Simulation summary

O vacancy with 2 added Cl atoms near the amorphous SiO2/amorphous InGaZnO4 interface, in the amorphous InGaZnO4, 0.8 Å away from interface 1 by DFT (r2SCAN) (remark: one site in one model; a lower structure may be missing; includes a wider rearrangement of the stack; not checked against measurements) -> total binding energy with respect to 2 isolated Cl atoms (positive = stable), Fermi level at the middle of the a-InGaZnO4 band gap 3.35 eV, binding energy of 2 Cl relative to free atoms (positive = bound), with the Fermi level at the conduction band minimum of amorphous InGaZnO4 4.86 eV